First-principles data

## C2H6 adsorbed on amorphous SiO2 with 4.1 OH per nm², coverage 0.69 per nm², intact
r2SCAN+rVV10 results
remark: this method missed its lab check; one small patch, and a learned potential made the glass; the surface is metastable, as it has a lower form
adsorption energy (negative if bound): -0.36 eV

## MeOH adsorbed on Si(100)-(2×1), with one F on each dimer atom, adsorbed without dissociation, 0.85/nm²
rev-vdW-DF2//r2SCAN+rVV10 results
remark: not checked against measurements
adsorption energy (negative if bound): -0.49 eV

## H2O adsorbed on hydroxylated α-Al2O3(1-102), with 4.1 terminal OH and 4.1 bridging OH per nm², coverage 0.82 per nm², intact
RPBE-D3//r2SCAN+rVV10 results
remark: not checked against measurements
adsorption energy (negative if bound): -1.69 eV